First-principles data

[r2SCAN+rVV10] Si(111)–OH at 100% coverage of the Si atop sites, band of the bend of OH bonded to Si (5 modes per cell) at the reacting site before the step O-H* + MoO2Cl2 → O-MoO2Cl* + HCl, slab model with a cell area of 1.2 nm² (remark: an idealized termination): lowest harmonic normal-mode frequency within the band = 908 1/cm, highest harmonic frequency in the band = 930 1/cm